Calculated properties

orthorhombic ScTaO$_{4}$ (space group Cmc2$_{1}$); DFT (r2SCAN); net spin moment: 0.00 μ_B/atom
rhombohedral Bi; r2SCAN+rVV10; net spin moment: 0.00 μ_B/atom
orthorhombic Sc$_{5}$SbS$_{4}$ (space group Immm); r2SCAN+rVV10; net spin moment: 0.00 μ_B/atom
monoclinic Zr$_{8}$C$_{3}$N$_{2}$ (space group C2/m); r2SCAN+rVV10; net spin moment: 0.00 μ_B/atom
BaCa(O2)2 (space group P4/mmm); DFT (r2SCAN); net spin moment: 0.00 μ_B/atom
tetragonal Ba$_{3}$Lu$_{2}$O$_{6}$ (space group I4/mmm); r2SCAN+rVV10; net spin moment: 0.00 μ_B/atom
Sr8Mn15AgSb16 (space group Cm); r2SCAN+rVV10; net spin moment: 0.12 μ_B/atom
rhombohedral MgC$_{2}$S$_{2}$O$_{6}$F$_{6}$ (space group R-3); r2SCAN+rVV10; net spin moment: 0.00 μ_B/atom
CrB-type NbB (space group Cmcm); DFT (r2SCAN); net spin moment: 0.00 μ_B/atom
Sc5ZrCo4 (space group P4/mmm); DFT (r2SCAN); net spin moment: 0.00 μ_B/atom
tetragonal LiScO$_{2}$ (space group I4$_{1}$/amd); r2SCAN+rVV10; net spin moment: 0.00 μ_B/atom
Ba3SrNb2O9 (space group P63/mmc); DFT (r2SCAN); net spin moment: 0.00 μ_B/atom
triclinic Cd$_{8}$Ga$_{8}$BiP$_{7}$S$_{8}$ (space group P1); r2SCANh; net spin moment: 0.00 μ_B/atom
monoclinic Ga$_{5}$As$_{3}$Te$_{3}$ (space group Cm); DFT (r2SCAN); net spin moment: 0.00 μ_B/atom
monoclinic Pd$_{7}$Se$_{2}$ (space group P2$_{1}$/c); DFT (PBEsol); net spin moment: 0.00 μ_B/atom
tetragonal CuAlTe$_{2}$ (space group I-42d); hybrid DFT (HSE06); net spin moment: 0.00 μ_B/atom
orthorhombic ZrTe$_{5}$ (space group Cmcm); rev-vdW-DF2; net spin moment: 0.00 μ_B/atom
Hf4GaC2 (space group Cmcm); DFT (r2SCAN); net spin moment: 0.00 μ_B/atom
Lu2Ge2O7 (space group C2/m); DFT (LDA); net spin moment: 0.00 μ_B/atom
orthorhombic HfNb$_{2}$Re (space group Immm); DFT (r2SCAN); net spin moment: 0.00 μ_B/atom
trigonal TcAl$_{15}$C$_{8}$ (space group P3m1); DFT (r2SCAN) (remark: the magnetic order is undecided); net spin moment: 0.03 μ_B/atom
tetragonal Fe$_{3}$Ni$_{4}$ (space group I4/mmm); DFT (r2SCAN); net spin moment: 1.62 μ_B/atom
orthorhombic MgRuSn$_{2}$ (space group Cmcm); DFT (r2SCAN) (remark: the magnetic order is undecided); net spin moment: 0.05 μ_B/atom
ZrTaN3 (space group Pnma); hybrid DFT (HSE06); net spin moment: 0.00 μ_B/atom
monoclinic ZnFeSi$_{2}$O$_{6}$ (space group C2/c); r2SCAN+rVV10 (remark: the magnetic order is undecided); net spin moment: 0.40 μ_B/atom
NaZr3N4 (space group Cmmm); DFT (r2SCAN); net spin moment: 0.00 μ_B/atom
monoclinic Cu$_{16}$Zn$_{8}$Sn$_{7}$RuS$_{32}$ (space group Cm); r2SCANh; net spin moment: 0.00 μ_B/atom
trigonal Ba$_{3}$O$_{2}$Br (space group P-3m1); DFT (r2SCAN); net spin moment: 0.00 μ_B/atom
orthorhombic Ag$_{2}$SnSe$_{3}$ (space group Cmc2$_{1}$); DFT (r2SCAN); net spin moment: 0.00 μ_B/atom
cubic CrRh$_{3}$ (space group Pm-3m); DFT (r2SCAN); net spin moment: 0.00 μ_B/atom
triclinic Bi$_{11}$In$_{20}$OsSe$_{48}$ (space group P1); r2SCAN+rVV10 (remark: the magnetic order is undecided); net spin moment: 0.00 μ_B/atom
hexagonal NaMgBi (space group P-62m); r2SCAN+rVV10; net spin moment: 0.00 μ_B/atom